First-principles data

Ho2Mg (#63) was studied in r²SCAN+rVV10 (remark: 4f moments left out), where its net magnetic moment equals 0.0 μB/atom. Within r²SCAN+rVV10, Zn3WN4 (Pmn21) is found to have a net magnetic moment of 0.0 μB/atom. RbAgO (I4/mmm) was studied in r2SCAN, where its net magnetic moment equals 0.0 μB/atom. Sc2InSn3 (#141) was studied in r2SCAN, where its net magnetic moment equals 0.0 μB/atom. Tb5Ru2O12 (C2/m) was studied in r2SCAN (remark: 4f moments left out), where its net magnetic moment equals 0.0 μB/atom. Hf3Al3C5 (#194) was studied in r2SCAN, where its net magnetic moment equals 0.0 μB/atom. Within r2SCAN, K3GaO3 (#12) is found to have a net magnetic moment of 0.0 μB/atom. Ca2Au7Al3 (P-6m2) was studied in r2SCAN, where its net magnetic moment equals 0.0 μB/atom. Ca3Ga3SbSi2O14 (P321) was studied in r²SCANh, where its net magnetic moment equals 0.0 μB/atom. Within HSE06, tetragonal double perovskite Sr2GaSbO6 is found to have a net magnetic moment of 0.0 μB/atom. Within r2SCAN, SrTeO4 (#60) is found to have a net magnetic moment of 0.0 μB/atom. Within r2SCAN, Mg14GaBi (#187) is found to have a net magnetic moment of 0.0 μB/atom. Within rev-vdW-DF2, Na3Ba2Cu2 (#65) is found to have a net magnetic moment of 0.0 μB/atom. Within r2SCAN, MnCr2Se4 (#12) is found to have a net magnetic moment of 0.0 μB/atom. Cu6Zn2Ge (#63) was studied in r2SCAN, where its net magnetic moment equals 0.0 μB/atom. Mg2GeO4 (#148) was studied in HSE06, where its net magnetic moment equals 0.0 μB/atom.